First-principles data

beta-Si3N4 (10-10) (clean surface), Hf atom (bonded to 4 Cl, and to 2 N of the surface) of intact adsorbed HfCl4, adsorption density 0.76 nm⁻² | HSE06 ΔSCF on r2SCAN+rVV10 geometries (remark: its lab check passed, but had no case like this; partly dissociated, with a bond stretched by over 18%; its calibration, in a metal, may not carry over; at best metastable, as a reacted form is lower; less sure, as electrons probably drifted into a level that the hole pulls down; less sure for a transition metal in a compound) | Hf 4f7/2 binding energy (referenced to the vacuum level of the adsorbate-free surface, calibrated to one measured line): 24.17 eV
amorphous HfO2 with 6.7 OH per nm², surface Hf atom (bonded to 6 O, and to Cl of the adsorbate; 3.1 Å below the adsorbate-free surface's top heavy atom) beside intact adsorbed GeCl4, coverage 0.84 per nm² | PBEsol ΔSCF on r2SCAN+rVV10 geometries (remark: its lab check passed, but had no case like this; one small patch, and a learned potential made the glass; its calibration, in a metal, may not carry over; at best metastable, as a reacted form is lower; less sure for a transition metal in a compound) | Hf 4f7/2 binding energy (referenced to the vacuum level of the adsorbate-free surface, calibrated to one measured line): 20.69 eV
beta-Ga2O3 (010) (clean surface), Hf atom (bonded to 4 Cl, and to 2 O of the surface) of intact adsorbed HfCl4, adsorption density 0.73 nm⁻² | HSE06 ΔSCF on r2SCAN+rVV10 geometries (remark: its lab check passed, but had no case like this; the surface is metastable, as it has a lower form; its calibration, in a metal, may not carry over; at best metastable, as a reacted form is lower; a bond of the surface opens; less sure for a transition metal in a compound) | Hf 4f7/2 binding energy (referenced to the vacuum level of the adsorbate-free surface, calibrated to one measured line): 23.11 eV
AlN(10-10) with one OH on each surface Al atom and one H on each surface N atom, Hf atom (in C8H25HfN4; bonded to 4 N, and to 2 O of the surface) of reacted Hf(NMe2)4 (split into C6H18HfN3 (on O) and C2H7N (with H from the slab, with no bond to the surface)), adsorption density 1.08 nm⁻² | r2SCAN ΔSCF on r2SCAN+rVV10 geometries (remark: its lab check passed, but had no case like this; the surface is metastable, as it has a lower form; its calibration, in a metal, may not carry over; other products may be lower; less sure for a transition metal in a compound) | Hf 4f7/2 binding energy (referenced to the vacuum level of the adsorbate-free surface, calibrated to one measured line): 19.62 eV
amorphous InGaZnO4 with a surface OH density of 6.9 nm⁻², Hf atom (in C4H12HfN2; bonded to 2 N, and to 3 O of the surface) of the adsorbed product of the step O-H* + O-Hf(NMe2)3* → (O)2Hf(NMe2)2* + HNMe2 (earlier: Hf(NMe2)4 binds at O-H and loses NMe2 as HNMe2), adsorption density 0.86 nm⁻² | r2SCAN ΔSCF on r2SCAN+rVV10 geometries (remark: its lab check passed, but had no case like this; one small patch, and a learned potential made the glass; the surface is metastable, as it has a lower form; its calibration, in a metal, may not carry over; the product may have lower forms; less sure for a transition metal in a compound) | Hf 4f7/2 binding energy (referenced to the vacuum level of the adsorbate-free surface, calibrated to one measured line): 20.09 eV
bare Si0.5Ge0.5(100), with buckled dimers (p(2×2)), Hf atom (in C9H17HfN2; bonded to 2 N and 5 C, and to Ge of the surface) of reacted HfCp(NMe2)3 (split into C9H17HfN2 (on Ge) and C2H6N (on Si)), coverage 0.82 per nm² | HSE06 ΔSCF on r2SCAN+rVV10 geometries (remark: its lab check passed, but had no case like this; one random arrangement of the alloy; its calibration, in a metal, may not carry over; other products may be lower; less sure for a transition metal in a compound) | Hf 4f7/2 binding energy (referenced to the vacuum level of the adsorbate-free surface, calibrated to one measured line): 20.36 eV
hydroxylated wurtzite ZnO(10-10) with 3.0 on-top OH, 3.0 μ-OH and 3.0 H2O per square nanometre, Hf atom (in C8H25HfN4; bonded to 4 N, and to O of the surface) of reacted Hf(NMe2)4 (turned into C8H25HfN4 (with H from the slab, on O)), adsorption density 0.75 nm⁻² | PBEsol ΔSCF on r2SCAN+rVV10 geometries (remark: its lab check passed, but had no case like this; its calibration, in a metal, may not carry over; other products may be lower; less sure for a transition metal in a compound) | Hf 4f7/2 binding energy (referenced to the vacuum level of the adsorbate-free surface, calibrated to one measured line): 19.73 eV
bare In0.5Ga0.5As(110) surface, Hf atom (bonded to 4 Cl, and to As of the surface) of intact adsorbed HfCl4, adsorption density 0.69 nm⁻² | HSE06 ΔSCF on r2SCAN+rVV10 geometries (remark: its lab check passed, but had no case like this; the alloy is an ordered stand-in; its calibration, in a metal, may not carry over; less sure, as electrons probably drifted into a level that the hole pulls down; less sure for a transition metal in a compound) | Hf 4f7/2 binding energy (referenced to the vacuum level of the adsorbate-free surface, calibrated to one measured line): 21.92 eV